DFT results

According to DFT-LDA, the phenacite-type Ge3N4 (0001) surface (7.7 Å thick film) has an ionization potential of 6.21 eV. In experiments on GeO2 (P42/mnm), the band gap is 4.68 eV (rutile). At the HSE06@PBE level, tetragonal GeO2 shows a calculated minimum direct energy gap of 3.760 eV. According to DFT (PBE), the rutile HfO2 (001) surface in P4_2/mnm (6.4 Å thick film) (remark: doubtful: it includes the strain energy of another functional's geometry) has a specific surface energy of 1.53 J m-2. At the SevenNet-0 (machine-learned potential) level, a neutral potassium self-interstitial (K_i) in rock-salt KCl (32-atom simulation cell, Cl-rich chemical potentials) shows a formation enthalpy of 3.96 eV.